formula  case  method  remark  result
low-cristobalite SiO2 (101) facet terminated by single silanols at 4.9/nm²  Cu atom (in CHCuO2; bonded to 2 O and C, and to 2 O of the surface) of the adsorbed product of the step O-Cu(hfac)* + HCOOH → O-Cu(O2CH)* + Hhfac (earlier: Cu(hfac)2 binds at O-H and loses hfac as Hhfac), surface concentration Γ = 0.61 nm⁻²  HSE06 ΔSCF on r2SCAN+rVV10 geometries  not checked against measurements; the product may have lower forms; less sure, as electrons probably drifted into a level that the hole pulls down; about the mean of a spin-split line; less sure for a transition metal in a compound  core-level Cu 2p3/2 binding-energy shift (relative to Cu bonded to 2 O and 2 C in gaseous Cu(hfac)(vtms)) 1.03 eV
Cu2O(111) (clean surface)  surface Cu atom (bonded to O, and to Cl of the adsorbate; 0.6 Å below the adsorbate-free surface's top heavy atom) beside intact adsorbed SiMe3Cl, surface concentration Γ = 0.81 nm⁻²  r2SCAN ΔSCF on r2SCAN+rVV10 geometries  its lab check passed, but had no case like this; another termination may be more stable; the surface is metastable, as it has a lower form; includes a rearrangement of the slab; at best metastable, as a reacted form is lower; less sure for a transition metal in a compound  Cu 2p3/2 core-level shift with respect to the substrate line 0.36 eV; initial-state Cu 2p3/2 chemical shift referenced to the substrate signal -0.26 eV; final-state relaxation term in BE(Cu 2p3/2) − BE(substrate Cu 2p3/2) 0.62 eV